DFT results

Rh₂CuTlSe₄ (R3m) | r2SCAN+rVV10 | ρ_calc: 8.01 g/cc | E_hull (compound itself excluded from the hull): 60 meV per atom | cohesive energy (E_coh): 4.01 eV per atom
Ga₂Th (P4/nmm) | PBE | ρ_calc: 9.04 g/cc | E_hull (compound itself excluded from the hull): 205 meV per atom | cohesive energy (E_coh): 4.28 eV per atom | density of states at the Fermi energy: 0.48 per eV per atom
Li4La3Ge4 (Immm) | PBE | ρ_calc: 5.14 g/cc | E_hull (compound itself excluded from the hull): -7 meV per atom | cohesive energy (E_coh): 3.78 eV per atom | density of states at the Fermi energy: 0.30 per eV per atom
Ru₃Sc₂Y₂H₂ (I4/mmm) | r2SCAN | ρ_calc: 6.52 g/cc | E_hull (compound itself excluded from the hull): 67 meV per atom | cohesive energy (E_coh): 4.95 eV per atom | density of states at the Fermi energy: 0.43 per eV per atom
MnP-type VAs, spin polarization neglected | r2SCAN | ρ_calc: 6.90 g/cc | cohesive energy (E_coh): 4.34 eV per atom | density of states at the Fermi energy: 0.407 per eV per atom; vs experiment: VAs (Pnma): density 6.28 g/cm³
NbAg₃S₄ (P-43m) | r2SCAN | ρ_calc: 4.81 g/cc | E_hull (compound itself excluded from the hull): 32 meV per atom | cohesive energy (E_coh): 3.89 eV per atom
Sn₄Ni₅Hf₄ (P-43m) | r2SCAN | ρ_calc: 10.73 g/cc | E_hull (compound itself excluded from the hull): 61 meV per atom | cohesive energy (E_coh): 5.33 eV per atom | density of states at the Fermi energy: 0.31 per eV per atom
alpha-Sc | PBE | ρ_calc: 3.03 g/cc | E_hull (compound itself excluded from the hull): 0 meV per atom | cohesive energy (E_coh): 4.12 eV per atom | density of states at the Fermi energy: 2.09 per eV per atom; vs experiment: density 2.99 g/cm³ (α, 293 K), cohesive energy 93 kcal/mol (298 K)
Pa (Fm-3m) | r2SCAN | ρ_calc: 15.28 g/cc | E_hull (compound itself excluded from the hull): 32 meV per atom | cohesive energy (E_coh): 6.34 eV per atom | density of states at the Fermi energy: 1.51 per eV per atom; vs experiment: Pa (I4/mmm): cohesive energy 563 kJ/mol (sublimation enthalpy at 298 K); Pa (body-centred tetragonal, I4/mmm): density 15.37 g/cm³ (293 K, X-ray)
IrCa₃O (Pm-3m) | r2SCAN | ρ_calc: 5.53 g/cc | E_hull (compound itself excluded from the hull): 159 meV per atom | cohesive energy (E_coh): 4.58 eV per atom | density of states at the Fermi energy: 0.41 per eV per atom
InCsO₂ (P6₃/mmc) | r2SCAN+rVV10 | ρ_calc: 6.95 g/cc | E_hull (compound itself excluded from the hull): 19 meV per atom | cohesive energy (E_coh): 4.01 eV per atom
GaPtCs (P4/nmm) | PBE | ρ_calc: 5.81 g/cc | cohesive energy (E_coh): 3.33 eV per atom | density of states at the Fermi energy: 0.24 per eV per atom
CuSrSF (P4/nmm) | r2SCAN | ρ_calc: 5.01 g/cc | E_hull (compound itself excluded from the hull): -17 meV per atom | cohesive energy (E_coh): 4.69 eV per atom
ScSF (P4/nmm) | r2SCAN | ρ_calc: 3.87 g/cc | E_hull (compound itself excluded from the hull): 105 meV per atom | cohesive energy (E_coh): 5.63 eV per atom
BiB₃O₆ (R-3) | r2SCAN | ρ_calc: 4.77 g/cc | E_hull (compound itself excluded from the hull): 50 meV per atom | cohesive energy (E_coh): 6.05 eV per atom; vs experiment: BiB3O6 (C2): density 4.8969 g/cm³ (single crystal)
GaMg₂SbO₆ (R3) | r2SCAN | ρ_calc: 5.38 g/cc | E_hull (compound itself excluded from the hull): 28 meV per atom | cohesive energy (E_coh): 4.87 eV per atom
Ni₄MgDy (F-43m) | r2SCAN | ρ_calc: 8.45 g/cc | E_hull (compound itself excluded from the hull): -40 meV per atom | density of states at the Fermi energy: 0.57 per eV per atom
NiTm₂BaO₅ (P4/mbm) | r2SCAN | ρ_calc: 8.98 g/cc
TlPd₂Y₅ (P4/mmm) | r2SCAN | ρ_calc: 6.93 g/cc | E_hull (compound itself excluded from the hull): 78 meV per atom | cohesive energy (E_coh): 4.41 eV per atom | density of states at the Fermi energy: 0.57 per eV per atom
delta-AlO₂H (Pmn2₁) | r2SCAN | ρ_calc: 3.53 g/cc | E_hull (compound itself excluded from the hull): 26 meV per atom | cohesive energy (E_coh): 5.37 eV per atom; vs experiment: density 3.533 g/cm³ (δ)
BaNaHTe (P-6m2) | r2SCAN+rVV10 | ρ_calc: 4.62 g/cc | E_hull (compound itself excluded from the hull): 42 meV per atom | cohesive energy (E_coh): 3.21 eV per atom
IrNi₄Nb (F-43m) | PBE | ρ_calc: 11.67 g/cc | E_hull (compound itself excluded from the hull): 4 meV per atom | cohesive energy (E_coh): 5.83 eV per atom | density of states at the Fermi energy: 1.13 per eV per atom
Os₂SmB₂ (Fddd) | r2SCAN | ρ_calc: 12.35 g/cc | E_hull (compound itself excluded from the hull): -48 meV per atom | density of states at the Fermi energy: 0.32 per eV per atom
CuGdSi (P-6m2) | r2SCAN | ρ_calc: 7.16 g/cc | E_hull (compound itself excluded from the hull): 14 meV per atom | cohesive energy (E_coh): 4.86 eV per atom | density of states at the Fermi energy: 0.41 per eV per atom